Calculated properties

We ran PBEsol on LiCd2GaTe4 (I-42m) and found that its Debye temperature from elastic wave velocities is 167.5 K.
We ran PBEsol on cubic ScPdSn (F-43m) and found that its Debye temperature from elastic wave velocities is 267.9 K.
We ran PBEsol on rhombohedral Sc2MgO4 (R3m) and found that its Debye temperature from elastic wave velocities is 603.7 K.
We ran GFN1-xTB (tight binding) on orthorhombic Al2Ga3BP6 (Pmm2) and found that its Debye temperature from elastic wave velocities is 444.1 K.
We ran r2SCAN on tetragonal ScSi2NbO8 (I-4m2) and found that its Debye temperature from elastic wave velocities is 783.2 K.
Measurements on Nb0.8Ru0.2 (alloy, Im-3m) find a Debye temperature of 330 K. When orthorhombic Nb4Ru (Fmmm) is calculated with PBEsol, the Debye temperature from elastic wave velocities is 317.1 K.
When orthorhombic Sr3Ga2SnGe (Imm2) is calculated with HSE06, the Debye temperature from elastic wave velocities is 269.7 K.
We ran PBEsol on TaVGa (Imma) and found that its Debye temperature from elastic wave velocities is 417.1 K.
We ran PBEsol on Ag2GaAlO4 (Pnnm) and found that its Debye temperature from elastic wave velocities is 426.4 K.
When tetragonal Mg5S3Te2 (I-4m2) is calculated with PBEsol, the Debye temperature from elastic wave velocities is 240.7 K.
We ran PBEsol on hexagonal RbAlSi (P-6m2) and found that its Debye temperature from elastic wave velocities is 312.5 K.
When monoclinic RbLiMgO2 (C2/m) is calculated with PBEsol, the Debye temperature from elastic wave velocities is 363.2 K.
We ran HISS on orthorhombic potassium metagallate (Pna2_1) and found that its Debye temperature from elastic wave velocities is 391.0 K.
We ran PBEsol on trigonal HfNbN2 (P-3m1) (superlattice period 2 + 2) and found that its Debye temperature from elastic wave velocities is 580.8 K.
We ran PBEsol on hexagonal TaPdS2 (P-6m2) and found that its Debye temperature from elastic wave velocities is 318.1 K.
When cubic MgZnAl (F-43m) is calculated with PBEsol, the Debye temperature from elastic wave velocities is 392.2 K.